Simulation summary

intermetallic MgLaPdAg [R3m, rhombohedral] by SevenNet-0 (machine-learned potential) => min. optical phonon freq. at Γ (imag. as negative) 75.49 1/cm
Ga2AlPBi2 [I-4m2, tetragonal] by DFT-PBEsol => min. optical phonon freq. at Γ (imag. as negative) 32.91 1/cm
RuZn2Ge (ruthenium zinc germanide) [P6_3/mmc, hexagonal] by DFT-PBEsol => min. optical phonon freq. at Γ (imag. as negative) 72.69 1/cm
TlBiS2 (thallium bismuth sulfide) [R-3m, rhombohedral], pressurized to 2 GPa by DFT-PBEsol => min. optical phonon freq. at Γ (imag. as negative) 49.64 1/cm